Relaxed structures from a DFT study of Co(acac)3 adsorbed on Si-terminated CoSi2(111) precovered with 2.0 acac per nm²

They can include metastable forms and reference structures, such as a clean host or a free molecule. Learned potentials proposed many of the starting structures, and made any amorphous part.

A slab (C15Co48H21O6Si96), relaxed in rev-vdW-DF2 with the first 72 atoms held:
186
Lattice="13.1029 0 0 -6.5515 11.3475 0 0 0 32.5" pbc="T T F"
Si 4.368 0 6
Si 10.919 0 6
Si 1.092 1.891 6
Si 7.643 1.891 6
Si -2.184 3.783 6
Si 4.368 3.783 6
Si 1.092 5.674 6
Si 7.643 5.674 6
Si -2.184 7.565 6
Si 4.368 7.565 6
Si -5.46 9.456 6
Si 1.092 9.456 6
Co 2.184 0 6.772
Co 8.735 0 6.772
Co -1.092 1.891 6.772
Co 5.46 1.891 6.772
Co 2.184 3.783 6.772
Co 8.735 3.783 6.772
Co -1.092 5.674 6.772
Co 5.459 5.674 6.772
Co -4.368 7.565 6.772
Co 2.184 7.565 6.772
Co -1.092 9.456 6.772
Co 5.459 9.456 6.772
Si 0 0 7.544
Si 6.551 0 7.544
Si 3.276 1.891 7.544
Si 9.827 1.891 7.544
Si 0 3.783 7.544
Si 6.551 3.783 7.544
Si -3.276 5.674 7.544
Si 3.276 5.674 7.544
Si 0 7.565 7.544
Si 6.551 7.565 7.544
Si -3.276 9.456 7.544
Si 3.276 9.456 7.544
Si 2.184 0 9.088
Si 8.735 0 9.088
Si -1.092 1.891 9.088
Si 5.46 1.891 9.088
Si 2.184 3.783 9.088
Si 8.735 3.783 9.088
Si -1.092 5.674 9.088
Si 5.459 5.674 9.088
Si -4.368 7.565 9.088
Si 2.184 7.565 9.088
Si -1.092 9.456 9.088
Si 5.459 9.456 9.088
Co 0 0 9.861
Co 6.551 0 9.861
Co 3.276 1.891 9.861
Co 9.827 1.891 9.861
Co 0 3.783 9.861
Co 6.551 3.783 9.861
Co -3.276 5.674 9.861
Co 3.276 5.674 9.861
Co 0 7.565 9.861
Co 6.551 7.565 9.861
Co -3.276 9.456 9.861
Co 3.276 9.456 9.861
Si 4.368 0 10.633
Si 10.919 0 10.633
Si 1.092 1.891 10.633
Si 7.643 1.891 10.633
Si -2.184 3.783 10.633
Si 4.368 3.783 10.633
Si 1.092 5.674 10.633
Si 7.643 5.674 10.633
Si -2.184 7.565 10.633
Si 4.368 7.565 10.633
Si -5.46 9.456 10.633
Si 1.092 9.456 10.633
Si 6.55 0.011 12.177
Si 13.095 0.002 12.187
Si 3.262 1.893 12.182
Si 9.828 1.897 12.182
Si 0.003 3.782 12.182
Si 6.56 3.766 12.186
Si -3.271 5.67 12.18
Si 3.274 5.662 12.17
Si -0.002 7.563 12.172
Si 6.563 7.564 12.175
Si -3.283 9.456 12.179
Si 3.275 9.465 12.175
Co 4.354 0.013 12.934
Co 1.086 1.893 12.939
Co -2.175 3.791 12.929
Co 4.367 3.768 12.941
Co 7.657 5.667 12.934
Co -2.193 7.56 12.943
Co 4.374 7.567 12.944
Co -5.454 9.46 12.946
Co 10.907 0.009 12.959
Co 7.655 1.886 12.978
Co 1.092 5.67 12.957
Co 1.093 9.471 12.972
Si 5.465 5.667 13.616
Si 2.191 7.571 13.621
Si -1.099 9.466 13.61
Si 2.172 0.008 13.718
Si -1.095 1.9 13.713
Si 5.466 1.876 13.714
Si 2.189 3.781 13.72
Si 8.752 3.779 13.719
Si -1.089 5.687 13.717
Si 8.716 7.562 13.721
Si 5.454 9.458 13.676
Si 2.182 11.339 13.749
Si 4.328 0.01 15.249
Si -2.153 3.828 15.226
Si 10.922 0.03 15.27
Si 1.09 1.902 15.252
Si 7.655 1.892 15.302
Si 4.362 3.742 15.262
Si 1.076 5.636 15.292
Si 7.672 5.651 15.255
Si -2.24 7.526 15.262
Si 4.392 7.542 15.293
Si -5.461 9.46 15.267
Si 1.071 9.455 15.319
Co -1.165 9.429 15.84
Co 5.484 5.624 15.854
Co 2.179 7.535 15.864
Co 5.462 9.469 15.949
Co 2.162 0.01 16.036
Co -1.085 1.921 16.019
Co 5.465 1.854 16.018
Co 2.198 3.777 16.03
Co 8.769 3.771 16.033
Co -1.095 5.696 16.031
Co 8.679 7.548 16.04
Co 2.174 11.322 16.05
Si 13.078 0.004 16.683
Si 3.275 1.886 16.701
Si 9.891 1.96 16.69
Si 0.007 3.799 16.721
Si 6.555 3.763 16.657
Si 3.302 5.698 16.695
Si 9.825 5.672 16.707
Si 0.02 7.593 16.693
Si 6.486 7.564 16.739
Si -3.304 9.445 16.668
Si 3.295 9.385 16.666
Si -0.062 11.269 16.68
O 9.47 0.793 17.982
O 3.564 5.906 18.427
O 6.039 7.313 18.438
O 0.098 8.042 18.408
O 3.228 9.318 18.381
O -0.004 10.903 18.404
H 4.671 1.218 19.138
H -1.718 6.278 19.126
H 8.457 6.497 19.089
H 2.959 3.473 19.205
C 9.158 0.806 19.264
H 7.996 2.597 19.328
C -0.9 10.699 19.345
C 4.147 5.218 19.38
C 6.357 6.437 19.358
C -0.808 8.175 19.351
C 2.892 9.67 19.587
H 9.702 2.822 19.706
C 5.459 5.459 19.807
C -1.275 9.424 19.782
C 8.849 2.138 19.86
C 7.731 6.559 19.926
C -1.308 6.904 19.946
C 5.079 0.587 19.953
C 3.302 4.161 20.005
C 2.602 10.976 20.005
H 2.191 7.749 20.167
H 5.882 1.18 20.422
H 2.387 4.612 20.423
H -0.467 6.327 20.367
H 7.867 7.561 20.367
H 5.816 4.824 20.619
H 3.871 8.071 20.609
C 2.869 8.527 20.555
H -2.007 9.4 20.59
H 4.296 0.375 20.691
H 7.953 5.787 20.673
H -2.071 7.064 20.717
H 3.829 3.6 20.787
H 8.628 2.062 20.932
H 2.337 11.081 21.058
H 2.552 8.838 21.557

A slab (C15Co48H21O6Si96), relaxed in rev-vdW-DF2 with the first 72 atoms held:
186
Lattice="13.1029 0 0 -6.5515 11.3475 0 0 0 32.5" pbc="T T F"
Si 4.368 0 6
Si 10.919 0 6
Si 1.092 1.891 6
Si 7.643 1.891 6
Si -2.184 3.783 6
Si 4.368 3.783 6
Si 1.092 5.674 6
Si 7.643 5.674 6
Si -2.184 7.565 6
Si 4.368 7.565 6
Si -5.46 9.456 6
Si 1.092 9.456 6
Co 2.184 0 6.772
Co 8.735 0 6.772
Co -1.092 1.891 6.772
Co 5.46 1.891 6.772
Co 2.184 3.783 6.772
Co 8.735 3.783 6.772
Co -1.092 5.674 6.772
Co 5.459 5.674 6.772
Co -4.368 7.565 6.772
Co 2.184 7.565 6.772
Co -1.092 9.456 6.772
Co 5.459 9.456 6.772
Si 0 0 7.544
Si 6.551 0 7.544
Si 3.276 1.891 7.544
Si 9.827 1.891 7.544
Si 0 3.783 7.544
Si 6.551 3.783 7.544
Si -3.276 5.674 7.544
Si 3.276 5.674 7.544
Si 0 7.565 7.544
Si 6.551 7.565 7.544
Si -3.276 9.456 7.544
Si 3.276 9.456 7.544
Si 2.184 0 9.088
Si 8.735 0 9.088
Si -1.092 1.891 9.088
Si 5.46 1.891 9.088
Si 2.184 3.783 9.088
Si 8.735 3.783 9.088
Si -1.092 5.674 9.088
Si 5.459 5.674 9.088
Si -4.368 7.565 9.088
Si 2.184 7.565 9.088
Si -1.092 9.456 9.088
Si 5.459 9.456 9.088
Co 0 0 9.861
Co 6.551 0 9.861
Co 3.276 1.891 9.861
Co 9.827 1.891 9.861
Co 0 3.783 9.861
Co 6.551 3.783 9.861
Co -3.276 5.674 9.861
Co 3.276 5.674 9.861
Co 0 7.565 9.861
Co 6.551 7.565 9.861
Co -3.276 9.456 9.861
Co 3.276 9.456 9.861
Si 4.368 0 10.633
Si 10.919 0 10.633
Si 1.092 1.891 10.633
Si 7.643 1.891 10.633
Si -2.184 3.783 10.633
Si 4.368 3.783 10.633
Si 1.092 5.674 10.633
Si 7.643 5.674 10.633
Si -2.184 7.565 10.633
Si 4.368 7.565 10.633
Si -5.46 9.456 10.633
Si 1.092 9.456 10.633
Si 3.266 1.89 12.17
Si 9.834 1.896 12.178
Si -0.002 3.786 12.185
Si 6.555 3.783 12.17
Si -3.273 5.67 12.184
Si 3.264 5.675 12.178
Si -0.006 7.558 12.184
Si 6.545 7.56 12.18
Si -3.279 9.438 12.175
Si 3.277 9.458 12.182
Si -0.002 11.336 12.17
Si 6.552 11.342 12.181
Co 10.934 0.002 12.945
Co 1.08 1.894 12.942
Co -2.178 3.787 12.946
Co 1.084 5.675 12.946
Co 7.649 5.677 12.944
Co -2.184 7.553 12.945
Co 4.356 7.576 12.946
Co 1.092 9.443 12.939
Co 7.633 9.436 12.941
Co 7.646 1.89 12.967
Co 4.36 3.781 12.963
Co -2.189 11.333 12.959
Si 5.455 1.884 13.604
Si 5.458 5.676 13.626
Si -4.377 11.342 13.624
Si 2.185 11.339 13.628
Si 11.995 1.898 13.722
Si 2.179 3.779 13.698
Si 8.736 3.784 13.695
Si -1.091 5.673 13.728
Si 2.184 7.548 13.72
Si -4.356 7.573 13.722
Si -1.089 9.451 13.695
Si 5.458 9.457 13.718
Si 10.942 0.001 15.267
Si 1.042 1.91 15.261
Si 7.68 1.894 15.325
Si -2.183 3.8 15.267
Si 4.35 3.815 15.32
Si 1.079 5.668 15.267
Si 7.683 5.713 15.263
Si -2.166 7.563 15.264
Si 4.361 7.588 15.269
Si 1.108 9.409 15.258
Si 7.633 9.445 15.263
Si -2.196 11.324 15.315
Co 5.462 1.896 15.844
Co 2.144 0.006 15.863
Co 5.485 5.713 15.863
Co 2.205 11.31 15.867
Co 11.96 1.903 16.038
Co 2.159 3.769 15.986
Co 8.737 3.816 15.981
Co -1.092 5.676 16.04
Co 2.203 7.516 16.035
Co -4.33 7.612 16.039
Co -1.063 9.447 15.982
Co 5.463 9.46 16.037
Si 0.001 0.022 16.663
Si 6.559 0.029 16.66
Si 3.297 1.878 16.66
Si 9.774 1.91 16.749
Si -0.011 3.779 16.705
Si 6.533 3.781 16.658
Si 3.292 5.623 16.747
Si -3.276 5.691 16.703
Si 0.013 7.563 16.7
Si 6.571 7.564 16.665
Si 3.266 9.445 16.663
Si -3.231 9.505 16.748
O 6.848 0.291 18.372
O 3.381 1.484 18.37
O 9.32 1.642 18.439
O 6.152 3.905 18.368
O 3.748 5.368 18.437
O -3.236 10.012 18.443
H 11.707 0.715 19.114
H 1.589 3.263 19.139
H 8.587 4.564 19.147
H 3.357 7.898 19.118
H 7.864 8.416 19.116
H -0.343 9.198 19.151
C 9.603 0.769 19.375
C 2.53 1.381 19.36
C 6.486 4.691 19.362
C 4.361 6.048 19.375
C -4.137 10.209 19.375
C 0.813 10.956 19.364
C 2.074 0.141 19.831
C 5.638 5.702 19.836
C 2.114 11.184 19.836
C 10.98 0.843 19.943
C 2.065 2.668 19.947
C 3.607 7.202 19.945
C -4.764 8.981 19.944
C 7.832 4.449 19.952
C -0.069 9.912 19.955
H 2.932 3.262 20.279
H 7.911 3.401 20.283
H -1.018 10.366 20.282
H 11.166 1.85 20.351
H 2.642 6.858 20.351
H -3.986 8.316 20.354
H 11.159 0.086 20.716
H 1.366 0.179 20.661
H 6.021 6.293 20.669
H 4.172 7.733 20.721
H 7.594 9.207 20.717
H 2.434 10.556 20.668
H 1.36 2.528 20.776
H 8.061 5.128 20.782
H 0.403 9.377 20.788

A slab (C15Co48H21O6Si96), relaxed in rev-vdW-DF2 with the first 72 atoms held:
186
Lattice="13.1029 0 0 -6.5515 11.3475 0 0 0 32.5" pbc="T T F"
Si 4.368 0 6
Si 10.919 0 6
Si 1.092 1.891 6
Si 7.643 1.891 6
Si -2.184 3.783 6
Si 4.368 3.783 6
Si 1.092 5.674 6
Si 7.643 5.674 6
Si -2.184 7.565 6
Si 4.368 7.565 6
Si -5.46 9.456 6
Si 1.092 9.456 6
Co 2.184 0 6.772
Co 8.735 0 6.772
Co -1.092 1.891 6.772
Co 5.46 1.891 6.772
Co 2.184 3.783 6.772
Co 8.735 3.783 6.772
Co -1.092 5.674 6.772
Co 5.459 5.674 6.772
Co -4.368 7.565 6.772
Co 2.184 7.565 6.772
Co -1.092 9.456 6.772
Co 5.459 9.456 6.772
Si 0 0 7.544
Si 6.551 0 7.544
Si 3.276 1.891 7.544
Si 9.827 1.891 7.544
Si 0 3.783 7.544
Si 6.551 3.783 7.544
Si -3.276 5.674 7.544
Si 3.276 5.674 7.544
Si 0 7.565 7.544
Si 6.551 7.565 7.544
Si -3.276 9.456 7.544
Si 3.276 9.456 7.544
Si 2.184 0 9.088
Si 8.735 0 9.088
Si -1.092 1.891 9.088
Si 5.46 1.891 9.088
Si 2.184 3.783 9.088
Si 8.735 3.783 9.088
Si -1.092 5.674 9.088
Si 5.459 5.674 9.088
Si -4.368 7.565 9.088
Si 2.184 7.565 9.088
Si -1.092 9.456 9.088
Si 5.459 9.456 9.088
Co 0 0 9.861
Co 6.551 0 9.861
Co 3.276 1.891 9.861
Co 9.827 1.891 9.861
Co 0 3.783 9.861
Co 6.551 3.783 9.861
Co -3.276 5.674 9.861
Co 3.276 5.674 9.861
Co 0 7.565 9.861
Co 6.551 7.565 9.861
Co -3.276 9.456 9.861
Co 3.276 9.456 9.861
Si 4.368 0 10.633
Si 10.919 0 10.633
Si 1.092 1.891 10.633
Si 7.643 1.891 10.633
Si -2.184 3.783 10.633
Si 4.368 3.783 10.633
Si 1.092 5.674 10.633
Si 7.643 5.674 10.633
Si -2.184 7.565 10.633
Si 4.368 7.565 10.633
Si -5.46 9.456 10.633
Si 1.092 9.456 10.633
Si 3.266 1.889 12.17
Si 9.834 1.895 12.178
Si -0.002 3.785 12.185
Si 6.555 3.782 12.17
Si -3.273 5.668 12.184
Si 3.264 5.674 12.178
Si -0.006 7.557 12.184
Si 6.545 7.558 12.18
Si -3.279 9.437 12.175
Si 3.277 9.457 12.182
Si -0.002 11.335 12.17
Si 6.552 11.34 12.181
Co 10.934 0 12.945
Co 1.08 1.892 12.942
Co -2.178 3.785 12.946
Co 1.084 5.673 12.946
Co 7.65 5.675 12.944
Co -2.184 7.552 12.945
Co 4.356 7.575 12.946
Co 1.092 9.441 12.939
Co 7.633 9.434 12.941
Co 7.647 1.889 12.967
Co 4.36 3.78 12.963
Co -2.189 11.332 12.959
Si 5.455 1.883 13.603
Si 5.458 5.674 13.626
Si -4.377 11.34 13.624
Si 2.185 11.337 13.628
Si 11.995 1.896 13.723
Si 2.179 3.777 13.698
Si 8.736 3.783 13.696
Si -1.091 5.67 13.728
Si 2.184 7.546 13.72
Si -4.356 7.571 13.721
Si -1.089 9.449 13.694
Si 5.458 9.455 13.718
Si 1.043 1.906 15.261
Si 7.681 1.89 15.325
Si -2.183 3.797 15.268
Si 4.351 3.811 15.32
Si 1.08 5.663 15.267
Si 7.684 5.709 15.263
Si -2.167 7.558 15.264
Si 4.362 7.584 15.269
Si 1.109 9.405 15.259
Si 7.633 9.441 15.263
Si -2.196 11.32 15.315
Si 4.391 11.346 15.268
Co 5.462 1.891 15.843
Co 2.144 0.002 15.863
Co 5.486 5.708 15.864
Co 2.205 11.306 15.867
Co 11.96 1.899 16.039
Co 2.159 3.765 15.987
Co 8.737 3.811 15.983
Co -1.092 5.672 16.041
Co 2.204 7.512 16.035
Co -4.331 7.607 16.038
Co -1.062 9.442 15.98
Co 5.463 9.456 16.037
Si 0.001 0.018 16.663
Si 6.56 0.024 16.659
Si 3.297 1.874 16.66
Si -0.011 3.775 16.706
Si 6.532 3.776 16.657
Si 3.293 5.619 16.748
Si -3.276 5.686 16.705
Si 0.014 7.559 16.699
Si 6.571 7.559 16.666
Si 3.266 9.441 16.663
Si -3.231 9.501 16.746
Si 9.774 1.906 16.752
O 6.844 0.28 18.373
O 3.382 1.476 18.37
O 9.32 1.628 18.441
O 6.144 3.893 18.366
O 3.743 5.363 18.44
O -3.233 10.004 18.441
H 11.707 0.693 19.107
H 1.595 3.255 19.148
H 3.37 7.894 19.125
H 7.872 8.404 19.117
H -0.351 9.186 19.143
H 8.579 4.531 19.157
C 9.604 0.749 19.371
C 2.533 1.371 19.361
C 6.478 4.669 19.366
C 4.36 6.036 19.38
C -4.132 10.199 19.375
C 0.811 10.94 19.361
C 2.078 0.131 19.832
C 5.634 5.682 19.842
C 2.114 11.162 19.829
C 10.982 0.817 19.936
C -4.757 8.97 19.944
C -0.07 9.895 19.95
C 2.07 2.657 19.953
C 7.82 4.415 19.959
C 3.612 7.194 19.95
H 2.938 3.249 20.287
H 7.892 3.364 20.283
H -1.016 10.35 20.285
H 11.17 1.821 20.352
H 2.642 6.855 20.351
H -3.977 8.307 20.354
H 11.161 0.054 20.705
H 1.371 0.168 20.663
H 6.018 6.267 20.68
H 4.177 7.719 20.731
H 7.601 9.195 20.718
H 2.436 10.529 20.657
H 1.366 2.515 20.782
H 8.05 5.085 20.795
H 0.405 9.353 20.777

A slab (C30Co49H42O12Si96), relaxed in rev-vdW-DF2 with the first 72 atoms held:
229
Lattice="13.1029 0 0 -6.5515 11.3475 0 0 0 35" pbc="T T F"
Si 4.368 0 6
Si 10.919 0 6
Si 1.092 1.891 6
Si 7.643 1.891 6
Si -2.184 3.783 6
Si 4.368 3.783 6
Si 1.092 5.674 6
Si 7.643 5.674 6
Si -2.184 7.565 6
Si 4.368 7.565 6
Si -5.46 9.456 6
Si 1.092 9.456 6
Co 2.184 0 6.772
Co 8.735 0 6.772
Co -1.092 1.891 6.772
Co 5.46 1.891 6.772
Co 2.184 3.783 6.772
Co 8.735 3.783 6.772
Co -1.092 5.674 6.772
Co 5.459 5.674 6.772
Co -4.368 7.565 6.772
Co 2.184 7.565 6.772
Co -1.092 9.456 6.772
Co 5.459 9.456 6.772
Si 0 0 7.544
Si 6.551 0 7.544
Si 3.276 1.891 7.544
Si 9.827 1.891 7.544
Si 0 3.783 7.544
Si 6.551 3.783 7.544
Si -3.276 5.674 7.544
Si 3.276 5.674 7.544
Si 0 7.565 7.544
Si 6.551 7.565 7.544
Si -3.276 9.456 7.544
Si 3.276 9.456 7.544
Si 2.184 0 9.088
Si 8.735 0 9.088
Si -1.092 1.891 9.088
Si 5.46 1.891 9.088
Si 2.184 3.783 9.088
Si 8.735 3.783 9.088
Si -1.092 5.674 9.088
Si 5.459 5.674 9.088
Si -4.368 7.565 9.088
Si 2.184 7.565 9.088
Si -1.092 9.456 9.088
Si 5.459 9.456 9.088
Co 0 0 9.861
Co 6.551 0 9.861
Co 3.276 1.891 9.861
Co 9.827 1.891 9.861
Co 0 3.783 9.861
Co 6.551 3.783 9.861
Co -3.276 5.674 9.861
Co 3.276 5.674 9.861
Co 0 7.565 9.861
Co 6.551 7.565 9.861
Co -3.276 9.456 9.861
Co 3.276 9.456 9.861
Si 4.368 0 10.633
Si 10.919 0 10.633
Si 1.092 1.891 10.633
Si 7.643 1.891 10.633
Si -2.184 3.783 10.633
Si 4.368 3.783 10.633
Si 1.092 5.674 10.633
Si 7.643 5.674 10.633
Si -2.184 7.565 10.633
Si 4.368 7.565 10.633
Si -5.46 9.456 10.633
Si 1.092 9.456 10.633
Si 3.266 1.889 12.171
Si 9.832 1.895 12.179
Si -0.004 3.784 12.185
Si 6.555 3.78 12.172
Si 3.265 5.675 12.177
Si 9.828 5.667 12.184
Si -0.006 7.556 12.184
Si 6.547 7.557 12.18
Si -3.278 9.439 12.175
Si 3.277 9.458 12.181
Si -0.003 11.338 12.171
Si 6.551 11.34 12.182
Co 10.933 0.002 12.946
Co 1.078 1.891 12.94
Co -2.18 3.785 12.945
Co 1.085 5.672 12.946
Co 7.649 5.672 12.947
Co -2.186 7.552 12.943
Co 4.359 7.577 12.944
Co 1.091 9.443 12.937
Co 7.634 9.434 12.94
Co 7.647 1.89 12.969
Co 4.36 3.781 12.96
Co -2.189 11.335 12.961
Si 5.454 1.885 13.616
Si 5.457 5.674 13.623
Si -4.377 11.341 13.625
Si 2.185 11.338 13.629
Si 11.994 1.897 13.725
Si 2.179 3.775 13.694
Si 8.736 3.783 13.707
Si -1.091 5.67 13.724
Si 2.184 7.548 13.712
Si -4.357 7.57 13.721
Si -1.091 9.45 13.688
Si 5.459 9.457 13.716
Si 10.937 0.003 15.271
Si 1.039 1.903 15.256
Si 7.686 1.891 15.326
Si -2.184 3.798 15.264
Si 4.357 3.805 15.318
Si 1.086 5.66 15.269
Si 7.678 5.705 15.268
Si -2.168 7.557 15.259
Si 4.359 7.59 15.266
Si 1.103 9.408 15.257
Si 7.634 9.444 15.26
Si -2.188 11.326 15.321
Co 2.15 0.005 15.864
Co 5.474 1.895 15.862
Co 5.476 5.714 15.86
Co 2.201 11.304 15.868
Co 11.954 1.901 16.045
Co 2.164 3.753 15.98
Co 8.737 3.813 16.001
Co -1.087 5.67 16.034
Co 2.199 7.518 16.021
Co -4.334 7.608 16.037
Co -1.07 9.438 15.97
Co 5.463 9.461 16.035
Si 0.009 0.017 16.652
Si 6.562 0.017 16.668
Si 3.305 1.871 16.672
Si -0.005 3.773 16.7
Si 6.53 3.781 16.674
Si 3.287 5.62 16.73
Si -3.267 5.696 16.69
Si 0.01 7.56 16.696
Si 6.569 7.564 16.665
Si 3.265 9.436 16.662
Si -3.234 9.502 16.748
Si 9.769 1.909 16.768
O 6.752 0.185 18.402
O 3.397 1.467 18.381
O 9.253 1.536 18.439
O 6.061 4.026 18.363
O -3.226 9.985 18.45
O 3.599 5.41 18.451
H 11.662 0.809 18.904
H 8.488 4.869 18.897
H 7.853 8.412 19.149
H 1.605 3.236 19.18
H 3.087 7.887 19.229
H -0.428 9.091 19.227
C 9.582 0.587 19.279
C 6.414 4.891 19.285
C 2.559 1.36 19.382
H -2.092 4.099 19.357
C 4.196 6.09 19.4
C -4.113 10.187 19.395
C 0.762 10.837 19.366
C 10.993 0.55 19.745
C 7.808 4.813 19.775
C 5.511 5.839 19.798
C 2.086 11.014 19.764
C 2.107 0.119 19.857
C 2.101 2.645 19.978
C 3.375 7.169 20.024
C -4.739 8.959 19.968
C -0.12 9.818 20.005
H -1.136 5.403 20.097
H 8.002 3.832 20.242
C -1.493 4.375 20.243
H 4.713 10.915 20.151
H 6.272 1.871 20.281
H 2.97 3.247 20.29
H -0.64 3.684 20.274
H -3.959 8.274 20.342
H 2.43 6.75 20.409
H -1.049 10.297 20.353
H 11.126 1.322 20.525
H 8.05 5.61 20.487
H 5.895 6.465 20.606
H 2.433 10.364 20.568
H 1.407 0.159 20.695
H 1.418 2.5 20.826
H 3.907 7.693 20.828
H 7.647 9.184 20.77
H 0.372 9.296 20.836
C 5.811 2.029 21.265
H 5.363 3.037 21.256
H 5.002 1.302 21.419
C -2.337 4.227 21.478
O 10.513 3.018 21.817
H -2.519 6.339 21.755
O 7.999 2.392 22.058
C -2.831 5.366 22.133
H 4.791 9.881 22.097
C 6.834 1.966 22.37
O 9.821 0.722 22.919
H 3.337 9.543 23.059
C 4.343 9.984 23.099
C 9.324 5.333 23.164
Co 9.426 2.538 23.285
H -3.858 7.502 23.262
C 10.797 0.099 23.462
H 7.677 6.663 23.479
C 6.455 1.506 23.642
O 8.835 4.281 23.702
C 8.756 6.623 23.701
H 5.435 1.144 23.763
H 4.963 9.428 23.813
C 11.754 0.661 24.318
O 10.896 2.884 24.415
H 12.54 0.009 24.696
C 11.761 2.001 24.733
C 7.283 1.521 24.771
O 8.493 1.935 24.81
H 8.864 6.647 24.794
H 0.271 3.343 25.159
C -0.248 2.502 25.642
H 0.479 1.718 25.884
H 5.719 0.688 26.026
C 6.758 1.029 26.097
H 7.389 0.202 26.455
H -0.693 2.886 26.571
H 6.828 1.836 26.84
